Simulation summary

- α-cristobalite SiO2(101) with 4.9 single silanols per nm², surface O atom (bonded to Si, and to Ta of the adsorbate; 0.1 Å above the adsorbate-free surface's top heavy atom) beside the adsorbed product of the step O-Ta(NMe2)4* + O3 → O-Ta(NMe2)3(NMeCH2-OOOH)* (earlier: Ta(NMe2)5 binds at O-H and loses NMe2 as HNMe2), coverage 0.61 per nm²: HSE06 ΔSCF on r²SCAN+rVV10 geometries (remark: its lab check passed, but had no case like this; the product may have lower forms) BE(O 1s) relative to E_vac of the surface prior to adsorption (single-line experimental calibration) 536.22 eV, O 1s binding energy shift relative to the substrate peak -1.73 eV
- hydroxylated monoclinic HfO2(-111), with 2.3 terminal OH and 2.3 bridging OH per nm², O atom (bonded to H and C, and to Hf of the surface; donating an H bond to O) of intact adsorbed tBuOH, coverage 0.76 per nm²: PBEsol ΔSCF on r²SCAN+rVV10 geometries (remark: its lab check passed, but had no case like this) BE(O 1s) relative to E_vac of the surface prior to adsorption (single-line experimental calibration) 537.48 eV, O 1s binding energy shift relative to the substrate peak 2.13 eV